Computed values

crystal	symmetry	system	method	remark	result
HZO	Pc	oxygen divacancy, polar orthorhombic phase, Hf and Zr in alternate (001) planes, charge +1, spin 1/2, on the O site with 1 Hf and 2 Zr at a mean 2.11 Å and the O site with 2 Hf and 2 Zr at a mean 2.19 Å, about C1 symmetry, nucleus: Hf with 7 O at 2.04 to 2.26 Å, 6.5 Å from the atom with the most spin	PBEsol on HSE06 geometries	the isotropic part lacks core polarization	¹⁷⁷Hf isotropic hyperfine parameter a_iso 13.3 MHz; axial hyperfine constant b of hafnium-177 with A∥ = a + 2b 0.39 MHz
AlMe2Cl adsorbed on bare β-Si3N4(10-10)	-	coverage 0.76 per nm², reacted: split into AlCH3 (on N), CH3 (on Si) and Cl (on Si), 1 Al-C and 1 Al-Cl bonds opened	r²SCAN+rVV10	not checked against measurements	reactive adsorption energy (against half a free [AlMe2Cl]2 molecule) -6.73 eV
OH-terminated amorphous SiO₂ (4.1 OH nm⁻²)	-	reaction O-[C2H6ClSi]* + Ru(EtCp)2 → O-Ru(EtCp)* + [C2H6ClSi]EtCp (Ru(EtCp)2 = bis(ethylcyclopentadienyl)ruthenium) at a full inhibitor layer of dichlorodimethylsilane (bound by SiMe2Cl2 + H* → SiC2H6Cl* + HCl; 2.8 per nm²), 1.45 nm² periodic slab model	optB88-vdW//r²SCAN+rVV10	not checked against measurements; from a constrained structure, not a true saddle; one patch of a glass that a learned potential made; the slab has a lower form	E_TS relative to the separated reactants 3.90 eV; activation barrier from the adsorbed state 4.74 eV
vitreous Al₂SiO₅	-	reaction Si-O + H2O → Si-OH + H-O of one molecule with one Si-O bond, one scissile bond (1.61 Å, chosen for a low TS), attacked Si center bound to 4 O, leaving-group O to 1 Si and 1 Al at 122° to the scissile bond	r²SCAN on r²SCAN+rVV10 geometries	barely checked against measurements; a learned potential made the glass; other bonds change too; probably about 0.2 eV too low, to judge by coupled cluster on molecules; the search is unsure in glasses with a metal; the attacked bond doesn't fully break	TS energy (relative to the isolated molecule and bare glass) -0.21 eV
H/Si(100)-(2×1) at 1 ML coverage (one H on each dimerized Si)	-	band of the bend of SiH bonded to three Si (2 modes per cell) at the reacting site before the step Si-H* + Si(nPr)(OMe)3 → Si-Si(nPr)(OMe)2* + MeOH, slab model with a cell area of 1.2 nm²	DFT (PBEsol)	not checked against measurements	out-of-plane IR intensity per cell 0.2 km/mol
a-In-Ga-O (cation ratio In:Ga = 3:1)	-	O atom (neighbours In at 2.14 Å (which has 5 O), In at 2.18 Å (6 O), In at 2.29 Å (4 O), In at 2.34 Å (6 O); 2.76 Å from the defect) at an O vacancy (charge 0; the missing O was bonded to 3 In; nearest metals In at 1.7 Å, In at 2.0 Å, In at 2.1 Å, In at 3.7 Å and In at 3.7 Å)	r2SCAN meta-GGA	such values missed their lab check; a learned potential made the glass; the structure isn't a minimum in HSE06; it may ionize in a larger cell; the sign means little, as η is near 1	C_Q (e²qQ/h) of ¹⁷O -1.43 MHz; quadrupolar asymmetry parameter η_Q 0.79
gaseous VMe4	-	name: tetramethylvanadium	binary-encounter-Bethe (BEB) theory on Hartree-Fock orbitals with an ωB97M-V threshold	not checked against measurements; Hartree-Fock's electronic state may differ from DFT's	total ionisation cross section σ_ion for 8 eV electrons 0.0587 Å²; total ionisation cross section σ_ion for 10 eV electrons 0.274 Å²; total ionisation cross section σ_ion for 12 eV electrons 0.678 Å²; total ionisation cross section σ_ion for 15 eV electrons 1.97 Å²; total ionisation cross section σ_ion for 20 eV electrons 5.74 Å²; total ionisation cross section σ_ion for 30 eV electrons 10.8 Å²
gaseous Mo(MeCp)(CO)2	-	name: dicarbonyl(methylcyclopentadienyl)molybdenum	ωB97X-D3(BJ)	-	ZPE 3.526 eV
amorphous Al2O3 with 7.2 OH per nm²	-	Cl atom (bonded to Si; one of 2 alike) of intact adsorbed SiHCl3, coverage 0.90 per nm²	PBEsol ΔSCF on r²SCAN+rVV10 geometries	its lab check passed, but had no case like this; one small patch, and a learned potential made the glass; the surface is metastable, as it has a lower form; at best metastable, as a reacted form is lower; a bond of the surface opens	Cl 2p3/2 XPS binding energy referred to the vacuum level of the surface before adsorption and calibrated to a single measured peak 204.80 eV
β-gallium oxide	C2/m	complex formed by a C dopant on an O site and H at an interstitial site, charge +3, at a 3-fold site of O, C1 but nearly Cs symmetry, local vibrational mode: the highest of 5, mainly a stretch of C-H	r2SCAN meta-GGA	-	harm. freq. 3060 1/cm; harmonic frequency with the defect's H replaced by D 2247 1/cm; harmonic wavenumber ν̃ with the defect's carbon-12 atom replaced by carbon-13 3051 1/cm
amorphous-phase InGaZnO₄	-	O atom (bonded to 2 In and 1 Ga; 2.62 Å from the defect) at interstitial H (charge -1; as H on metal; nearest metals In at 1.8 Å, Zn at 2.0 Å, In at 2.2 Å, In at 2.7 Å and Zn at 2.8 Å)	r2SCAN meta-GGA	such values missed their lab check; a learned potential made the glass; usually not the lowest form at this charge	C_Q (e²qQ/h) of ¹⁷O 5.52 MHz; quadrupolar asymmetry parameter η_Q 0.29
layered hexagonal (held flat) AlN with In on 33.3% of the cation sites	-	clamped to the wurtzite phase's (0001) plane at -3% biaxial strain, one quasi-random Al32In16N48 cell	DFT (PBEsol)	not checked against measurements	a 3.149 Å; c-axis lattice parameter 5.777 Å
amorphous phase of In-Ga-Zn-O with 2:2:1 cation stoichiometry	-	O atom (bonded to 2 In, 1 Ga and 1 Zn; 2.99 Å from the defect) at interstitial H (charge +1; as a hydroxyl; nearest metals Ga at 2.3 Å, Ga at 2.3 Å, Zn at 2.4 Å, Zn at 2.5 Å and In at 2.6 Å)	HSE06 on r²SCAN geometries	such values missed their lab check; a learned potential made the glass; includes a lasting rearrangement of the glass	C_Q (e²qQ/h) of ¹⁷O -2.13 MHz
the gas-phase dissociative ionization e⁻ + H2O → OH + H⁺ + 2 e⁻	-	-	PBE0-D3(BJ)//ωB97X-D3(BJ)	not checked against measurements	thermochemical threshold at 0 K 18.51 eV
gas-phase dissociative electron attachment e⁻ + TeH(NMe2) → Te(NMe2)⁻ + H	-	-	ωB97M-V//ωB97X-D3(BJ)	not checked against measurements	thermochemical threshold at 0 K 0.90 eV
hydroxylated MgO(111), with 13.1 bridging OH per nm²	-	surface O atom (bonded to 3 Mg, and to Hf of the adsorbate; 0.1 Å above the adsorbate-free surface's top heavy atom) beside the adsorbed product of the step O-H* + HfCl4 → O-HfCl3* + HCl, coverage 1.09 per nm²	HSE06 ΔSCF on r²SCAN+rVV10 geometries	its lab check passed, but had no case like this; the product may have lower forms	O 1s XPS binding energy referred to the vacuum level of the surface before adsorption and calibrated to a single measured peak 532.46 eV; O 1s binding energy shift relative to the substrate peak 0.37 eV
monoclinic hafnium oxide	-	Ag dopant on a Hf site, spin magnetic moments of 0 and 1 μB in charge states +1 and 0, respectively	DD-r²SCAN	one charge is never the lowest (negative U); such values missed their lab check	vertical optical emission energy, conduction band to defect, charge +1 before capture 3.21 eV
A15 Zr3Au	Pm-3n	r2SCAN structure	r²SCAN with spin–orbit coupling + Boltzmann transport with a constant mean free path	not checked against measurements	orbital MR (B ⊥ I, Bλ = 100 T nm, three-axis average) 1.5 %; orbital MR (B ⊥ I, Bλ = 1000 T nm, three-axis average) 46 %; longitudinal orbital MR (three-axis average, field × mean free path = 100 T nm) 0.65 %; longitudinal orbital MR (three-axis average, field × mean free path = 1000 T nm) 9.5 %
IrGe	Pnma	DFT-r2SCAN optimised structure, b_0 < a_0 < c_0	HSE06 hybrid DFT	-	a-axis ρ₀λ figure of merit in the constant-mean-free-path approximation 20.2 ×10⁻¹⁶ Ω m²; (ρ₀λ)_b, constant mean free path 7.82 ×10⁻¹⁶ Ω m²; ρ₀λ product along c (constant mean free path approximation) 12.0 ×10⁻¹⁶ Ω m²; ρλ product (constant mean free path, from the direction-averaged conductivity) 11.5 ×10⁻¹⁶ Ω m²
gaseous AlF2I	-	name: difluoroiodoaluminium	CCSD(T)//ωB97X-D3(BJ)	not checked against measurements	EA (vertical) 0.19 eV; adiabatic electron affinity 1.26 eV; negative-ion vertical detachment energy 2.39 eV
2H-aluminum nitride	-	complex formed by a Sc dopant on an Al site and H at an interstitial site, charge -1, Cs symmetry, atom: the defect's H, with 2 Al and 1 Sc as neighbours	r2SCAN meta-GGA	-	highest single-atom vibrational wavenumber with all other atoms frozen 1753 1/cm; Einstein wavenumber along the intermediate principal axis (all other atoms fixed) 1528 1/cm; lowest vibrational wavenumber from the single-atom partial Hessian (all other atoms frozen) 1271 1/cm
a Si dangling bond (backed by three O) with added OH near the interface of SiO2 on the polar faces of 4H-SiC	-	4.6 Å into the amorphous SiO2 from interface 1, the Si face, (0001), of 4H-SiC against SiO2	HSE06 hybrid DFT	one site in one model	M_tot (spin) for charge state 0 0.00 μ_B
OH-terminated amorphous TiO₂ (4.1 OH nm⁻²)	-	reaction O-H* + TiCl4 → O-TiCl3* + HCl at a full inhibitor layer of butanethiol (bound by BuSH + OH* → C4H9S* + H2O; 2.7 per nm²), less one molecule per cell,, in-plane cell area 1.46 nm², pressure of the gas 10 Pa	transition-state theory on r²SCAN+rVV10	not checked against measurements; a higher saddle may lie on the way; an unconfirmed saddle; one patch of a glass that a learned potential made; with estimated vibrations	log₁₀ of the net reaction rate per surface site (s⁻¹) at 150 °C, side reactions ignored 1.7; log₁₀ of the net reaction rate per surface site (s⁻¹) at 250 °C, side reactions ignored 3.8; log₁₀ of the net reaction rate per surface site (s⁻¹) at 350 °C, side reactions ignored 4.1
bare Ru(0001)	-	surface Ru atom (bonded to 9 Ru, and to Cl of the adsorbate; level with the adsorbate-free surface's top heavy atom; one of 8 alike) beside the adsorbed product of the step MoCl4* → MoCl3* + Cl* (earlier: MoCl5 dissociates at its bond to Cl), coverage 0.99 per nm²	PBEsol ΔSCF on r²SCAN+rVV10 geometries	its lab check passed, but had no case like this; the product may have lower forms	Ru 3d5/2 XPS peak position on a Fermi-referenced binding-energy scale calibrated with one measured line 279.75 eV; Ru 3d5/2 binding energy shift relative to the substrate peak -0.24 eV